Simulation summary

bare TiN(100), reaction RuO4 → RuO3* + O* at a full inhibitor layer of hexanethiol (bound by HexSH → C6H13S* + ½ H2; 5.6 per nm²), 1.78 nm² cell | optB88-vdW//r²SCAN+rVV10 (remark: not checked against measurements; other bonds change too; the inhibitors move aside, over an unknown barrier) | reaction energy before product desorption, relative to the separated reactants -3.23 eV
α-cristobalite SiO2(101) slab terminated with NH2 at 4.9 groups/nm², reaction N-H* + Hf(MeCp)2Me(OMe) → N-Hf(MeCp)2(OMe)* + CH4 (Hf(MeCp)2Me(OMe) = methoxo(methyl)bis(methylcyclopentadienyl)hafnium), 1.63 nm² periodic slab model | ωB97M-V//r²SCAN+rVV10 (remark: not checked against measurements; the slab has a lower form; the surface is metastable, as it has a lower form) | reaction energy before product desorption, relative to the separated reactants -1.91 eV | reaction energy from the separated reactants to the separated products -1.65 eV | by-product desorption energy 0.26 eV
amorphous HfO2 surface with an OH density of 6.7 nm⁻², bis(cyclopentadienyl)cobalt adsorbed, 1.19 nm² supercell, gas pressure 10 Pa | transition-state theory on rev-vdW-DF2//r²SCAN+rVV10 (remark: not checked against measurements; one patch of a glass that a learned potential made) | log10 θeq of the intact molecule at 250 °C, neglecting reactions -5.2
GaN(0001) slab in which three of every four top gallium atoms carry OH and the fourth carries H2O, reaction O-H* + MoCl5 → O-MoCl4* + HCl, 1.05 nm² periodic slab model | r²SCAN+rVV10 (remark: other bonds change too; the polar slab has an unscreened field; the slab has a lower form) | newly formed Mo-O bond length in the product 1.74 Å
pristine Ru(0001), reaction HfCl4 → HfCl3* + Cl* at a full inhibitor layer of (dimethylamino)dimethyl(octyl)silane (bound by SiMe2(nOct)(NMe2) → SiC12H28N* + ½ H2; 1.9 per nm²), less one molecule per cell,, 1.57 nm² supercell, gas pressure 10 Pa | transition-state theory on rev-vdW-DF2//r²SCAN+rVV10 (remark: not checked against measurements; from a constrained structure, not a true saddle; the inhibitors move aside, over an unknown barrier; the rate leaves out the wait in a deeper state, so may be far too fast; the reference layer relaxed to a lower form; the top may be a constrained point on the way into the layer; with estimated vibrations) | common logarithm of the rate coefficient for the reverse process (per second) at 250 °C -4.3 | log10 of the fraction of impinging molecules that react at 250 °C -0.1
β-Si3N4(0001) with 6.0 OH and 6.0 NH per nm², reaction N-H* + Mo(PhEt)2 → N-Mo(PhEt)(PhEt·H)* (Mo(PhEt)2 = bis(ethylbenzene)molybdenum), 1.50 nm² cell, gas at 10 Pa | transition-state theory on optB88-vdW//r²SCAN+rVV10 (remark: r2SCAN+rVV10 missed its lab check on sticking probabilities; a lower path may exist; a structure isn't fully relaxed; its electronic state is in doubt; the path runs on past a lower product; the product can fall back, so it assumes a further step that takes 1 s; the slab has a lower form; with estimated vibrations) | lg(r_net / s⁻¹) per site, competing pathways excluded, T = 150 °C -56.9 | lg(r_net / s⁻¹) per site, competing pathways excluded, T = 250 °C -48.9 | lg(r_net / s⁻¹) per site, competing pathways excluded, T = 350 °C -43.5 | lg(r_net / s⁻¹) per site, competing pathways excluded, T = 450 °C -39.6
pristine Mo(110), reaction MoCl5 → MoCl4* + Cl* at a full inhibitor layer of hexanethiol (bound by HexSH → C6H13S* + ½ H2; 5.9 per nm²), 1.54 nm² supercell, gas pressure 10 Pa | transition-state theory on optB88-vdW//r²SCAN+rVV10 (remark: not checked against measurements; each molecule is taken to wait as the bound ion; from a constrained structure, not a true saddle; its electronic state is in doubt; the adsorbed precursor is ionized, so this holds only at about one per cell; the inhibitors move aside, over an unknown barrier; the product can fall back, so it assumes a further step that takes 1 s; the top may be a constrained point on the way into the layer; with estimated vibrations) | lg(r_net / s⁻¹) per site, competing pathways excluded, T = 250 °C -16.0 | lg(r_net / s⁻¹) per site, competing pathways excluded, T = 400 °C -12.7 | lg(r_net / s⁻¹) per site, competing pathways excluded, T = 550 °C -11.9
pristine W(110), reaction Hf(NMe2)4 → Hf(NMe2)3* + NMe2* (Hf(NMe2)4 = tetrakis(dimethylamido)hafnium) at a full inhibitor layer of CF3C2H4SH (bound by CF3C2H4SH → C3H4SF3* + ½ H2; 6.1 per nm²), less one molecule per cell,, 1.48 nm² supercell, gas pressure 10 Pa | transition-state theory on r²SCAN+rVV10 (remark: not checked against measurements; a surface atom is drawn up, over an unknown barrier; from a constrained structure, not a true saddle; the final products' energy is unknown; the reference layer relaxed to a lower form; with estimated vibrations) | lg(r_net / s⁻¹) per site, competing pathways excluded, T = 150 °C -58.6 | lg(r_net / s⁻¹) per site, competing pathways excluded, T = 250 °C -48.7 | lg(r_net / s⁻¹) per site, competing pathways excluded, T = 350 °C -42.0
pristine Cu(111), (1-ethyl-1,4-cyclohexadiene)(ethylbenzene)ruthenium adsorbed, 1.48 nm² periodic slab model | optB88-vdW//r²SCAN+rVV10 (remark: not checked against measurements) | adsorption energy of the intact molecule, negative when bound -1.11 eV
model of the native oxide film on cobalt, wurtzite CoO(0001) with bridging OH at a surface density of 5.7 nm⁻², reaction O-[C6H11]* + MoO2Cl2 → O-MoOCl2(O[C6H11])* at a full inhibitor layer of 3-hexyne (bound by hexyne + H* → C6H11*; 2.8 per nm²), less one molecule per cell,, 1.40 nm² periodic slab model | r²SCAN+rVV10 (remark: not checked against measurements; an unconfirmed saddle; its electronic state is in doubt) | ΔETS (vs. separated reactants) -0.29 eV | activation barrier from the adsorbed state 1.92 eV
bare C54-TiSi2(001), reaction C6H9* + H2O → hexyne + OH* at a full inhibitor layer of 3-hexyne (bound by hexyne → C6H9* + H*; 2.6 per nm²), 1.57 nm² cell | RPBE//r²SCAN+rVV10 (remark: r2SCAN+rVV10 missed its lab check on layers' densities and losses; the slab has a lower form) | activation barrier from the adsorbed state 0.19 eV | ΔETS (vs. separated reactants) 0.55 eV | largest barrier from a minimum on the path itself 0.42 eV | reaction energy before product desorption, relative to the separated reactants -0.54 eV | reaction energy from the separated reactants to the separated products -0.60 eV | ΔE_rxn (separated reactants → separated products, surface annealed) -0.90 eV
disordered RuO2/Ru(0001) with 3.8 OH nm⁻², a stand-in for ruthenium's native oxide, reaction Ru(tmm)(CO)3 → Ru(tmm)(CO)2* + CO (Ru(tmm)(CO)3 = tricarbonyl(trimethylenemethane)ruthenium) at a full inhibitor layer of pyridine (bound by pyridine → pyridine*; 1.9 per nm²), less one molecule per cell,, 1.57 nm² supercell, gas pressure 10 Pa | transition-state theory on optB88-vdW//r²SCAN+rVV10 (remark: not checked against measurements; from a constrained structure, not a true saddle; its electronic state is in doubt; one patch of a glass that a learned potential made; the products lie above the transition state; with estimated vibrations) | log10 of the fraction of impinging molecules that react at 250 °C -4.8
amorphous Al2O3 surface with an OH density of 7.2 nm⁻², bis(tert-butylimido)bis(dimethylamido)molybdenum adsorbed on a full inhibitor layer of acetic acid (bound by AcOH + OH* → C2H3O2* + H2O; 5.4 per nm²), less one molecule per cell,, 1.11 nm² periodic slab model | rev-vdW-DF2//r²SCAN+rVV10 (remark: not checked against measurements; crowded by its periodic images; one patch of a glass that a learned potential made; the reference layer relaxed to a lower form; the slab has a lower form) | adsorption energy of the intact molecule, negative when bound -0.99 eV
hydroxylated m-ZrO2(-111) with 4.5 bridging OH/nm², reaction C2H5O* + H2O → EtOH + OH* at a full inhibitor layer of ethanol (bound by EtOH + OH* → C2H5O* + H2O; 4.5 per nm²), 1.33 nm² supercell, gas pressure 10 Pa | transition-state theory on optB88-vdW//r²SCAN+rVV10 (remark: r2SCAN+rVV10 missed its lab check on layers' densities and losses; a lower path may exist) | Arrhenius activation energy of the surface reaction starting from the adsorbed state at 250 °C 0.80 eV | log10 of the first-order rate constant for reaction of the adsorbed species, in s⁻¹, at 250 °C 5.2 | log10 of the fraction of impinging molecules that react at 250 °C -2.5
pristine Co(0001), (1,3-cyclohexadiene)(p-cymene)ruthenium adsorbed, 1.47 nm² supercell, gas pressure 10 Pa | transition-state theory on rev-vdW-DF2//r²SCAN+rVV10 (remark: this method missed its lab check on desorption; a lower, reacted state exists) | log10 θeq of the intact molecule at 250 °C, neglecting reactions -3.4
model native oxide of W: a-WO3, 4.1 OH nm⁻², reaction O-[C6H11]* + Ru(EtCp)2 → O-Ru(EtCp)* + [C6H11]EtCp (Ru(EtCp)2 = bis(ethylcyclopentadienyl)ruthenium) at a full inhibitor layer of 3-hexyne (bound by hexyne + H* → C6H11*; 2.7 per nm²), less one molecule per cell,, 1.46 nm² supercell, gas pressure 10 Pa | transition-state theory on optB88-vdW//r²SCAN+rVV10 (remark: not checked against measurements; from a constrained structure, not a true saddle; one patch of a glass that a learned potential made; with estimated vibrations) | log10 of the first-order rate constant for reaction of the adsorbed species, in s⁻¹, at 250 °C -36.3